DFT results

GeSi3O8 (P3), at 6 GPa; r²SCAN; hole mass (harmonic mean over directions): 1.814 m_e
B2NP (Cm), -0.75% biaxial strain in the (001) plane; GFN1-xTB (tight binding); hole mass (harmonic mean over directions): 0.481 m_e; energy relative to the unstrained cell: 1.606 meV/atom; mean in-plane stress, positive in tension: -3.924 GPa
CaAg$_{2}$GeO$_{4}$ (I$\bar{4}$2m), +0.8% uniaxial strain along [100]; GGA-PBEsol (remark: doubtful); hole mass (harmonic mean over directions): 2.566 m_e
InAlO3 (R3c), on the lattice of BiAlO3; GGA-PBE; hole mass (harmonic mean over directions): 2.829 m_e
ordered Ga$_{0.75}$Al$_{0.25}$P (Cm), +3% biaxial strain in the (001) plane; MS2; hole mass (harmonic mean over directions): 0.283 m_e
ordered Ga$_{0.8}$In$_{0.2}$N (R$\bar{3}$m); GGA-PBEsol (remark: doubtful); hole mass (harmonic mean over directions): 0.627 m_e
Al$_{3}$As$_{2}$Sb (P3m1), +0.5% biaxial strain in the (10-10) plane; r2SCAN+rVV10; hole mass (harmonic mean over directions): 0.257 m_e; energy relative to the unstrained cell: 0.520 meV/atom; mean in-plane stress, positive in tension: 0.697 GPa
HfGeSi$_{2}$O$_{8}$ (P2/m); GGA-PBE; hole mass (harmonic mean over directions): 1.578 m_e
cubic titania (Fm$\bar{3}$m); GGA-PBEsol; hole mass (harmonic mean over directions): 0.565 m_e [expt.: TiO2 (anatase, I41/amd): hole mass 0.8 m_e]
Pb2ZrTiO6 (I4mm), +1% uniaxial strain along [001]; GGA-PBE; hole mass (harmonic mean over directions): 0.556 m_e; energy relative to the unstrained cell: -0.048 meV/atom; uniaxial stress, positive in tension: 0.124 GPa
MoWS2Se2 (P-6m2); PBE+D3(BJ); hole mass (harmonic mean over directions): 0.755 m_e
HfNiGe (F$\bar{4}$3m); r²SCAN; hole mass (harmonic mean over directions): 0.481 m_e; shear modulus (Hill average): 93.21 GPa; Young's modulus (Hill average): 234.0 GPa; elastic constant C11: 277.5 GPa; elastic constant C12: 99.95 GPa
germanium monotelluride, atomically thin sheet; GGA-PBEsol; hole mass (harmonic mean over directions): 0.070 m_e; mean in-plane Young's modulus of the sheet: 51.44 N/m
SrSc2B2O7 (R32); r²SCAN (remark: doubtful); hole mass (harmonic mean over directions): 4.929 m_e
WMo3S3Te5 (Pm); rev-vdW-DF2 (remark: doubtful); hole mass (harmonic mean over directions): 2.127 m_e
HfTiO4 (P-4m2), on the lattice of HfSnO4; r²SCAN; hole mass (harmonic mean over directions): 1.573 m_e
ordered Sn$_{0.5}$Si$_{0.5}$O$_{2}$ (C2), -1.2% biaxial strain in the (010) plane; mBJ; hole mass (harmonic mean over directions): 4.375 m_e
GaScO$_{3}$ (P3m1); GGA-PBE; hole mass (harmonic mean over directions): 1.022 m_e
Pb$_{4}$S$_{2}$SeTe (Pm); LDA (VWN) (remark: doubtful: the gap is so narrow that the bands may be inverted); hole mass (harmonic mean over directions): 0.203 m_e
SnSi$_{2}$Ge$_{3}$ (Imm2); r²SCAN; hole mass (harmonic mean over directions): 0.089 m_e
SrC$_{2}$N$_{2}$Te$_{2}$ (C2/c); optB88-vdW (remark: doubtful); hole mass (harmonic mean over directions): 1.280 m_e
InGaO3 (R3c), +3% biaxial strain in the (0001) plane; AM05; hole mass (harmonic mean over directions): 1.689 m_e; energy relative to the unstrained cell: 22.56 meV/atom; mean in-plane stress, positive in tension: 10.39 GPa
Pb2HfTiO6 (Pmm2); PBEsol+U (remark: doubtful); hole mass (harmonic mean over directions): 0.506 m_e
InGaAlP$_{3}$ (Imm2); PW91; hole mass (harmonic mean over directions): 0.240 m_e
Cd4Te3Se (P-43m), on the lattice of Hg4Te3Se; revTPSS; hole mass (harmonic mean over directions): 0.169 m_e
Tl$_{3}$GeF$_{7}$ (P4/mbm), +0.8% biaxial strain in the (001) plane; GGA-PBEsol; hole mass (harmonic mean over directions): 1.169 m_e; energy relative to the unstrained cell: -0.018 meV/atom; mean in-plane stress, positive in tension: 0.284 GPa
Cs$_{2}$LiInCl$_{4}$ (P4mm); PW91; hole mass (harmonic mean over directions): 3.008 m_e
AlGaO$_{3}$ (R3c), +1.2% biaxial strain in the (0001) plane; WC; hole mass (harmonic mean over directions): 1.642 m_e
h-boron nitride (P6$_{3}$/mmc); rev-vdW-DF2 (remark: doubtful); hole mass (harmonic mean over directions): 0.966 m_e
Ga$_{3}$Al$_{2}$BN$_{6}$ (Cm), at 4 GPa; GGA-PBEsol; hole mass (harmonic mean over directions): 0.689 m_e
Li$_{2}$Sn$_{2}$O$_{5}$ (Ccc2), +1.5% uniaxial strain along [010], other dimensions held; PBE+D3(BJ); hole mass (harmonic mean over directions): 3.337 m_e
Ge$_{2}$ZrTiO$_{6}$ (Pmm2); GGA-PBE (remark: doubtful); hole mass (harmonic mean over directions): 0.648 m_e